MoH(CO)2(a) → Mo(CO)2(a) + H(a) on the Mo(110) facet by RPBE//rev-vdW-DF2 => activation energy from the adsorbed reactant 0.29 eV
the reaction SiCl2I2* → SiClI2* + Cl* on Si/Ti-terminated C54-TiSi2(131) (axes a < b < c) by r2SCAN+rVV10//rev-vdW-DF2 (remark: the same calculation in rev-vdW-DF2 missed its lab check; an adsorbate has partly split; it probably has a faster way to split) => activation energy from the adsorbed reactant 0.03 eV
reaction RuCp2* → Ru(Cp)* + (Cp)* on Ru(0001) precovered with 7.5 H per nm², 1.59 nm² cell by optB88-vdW//rev-vdW-DF2 (remark: the same calculation in rev-vdW-DF2 missed its lab check on clean surfaces' barriers; DFT didn't follow the whole path) => activation energy from the adsorbed reactant 1.47 eV, apparent activation energy relative to the gas-phase reactant 0.45 eV
CF2O(a) → CF2(a) + O(a) on the Rh(211) facet by optB88-vdW//rev-vdW-DF2 (remark: the same calculation in rev-vdW-DF2 missed its lab check) => activation energy from the adsorbed reactant 0.85 eV, apparent activation energy relative to the gas-phase reactant -0.05 eV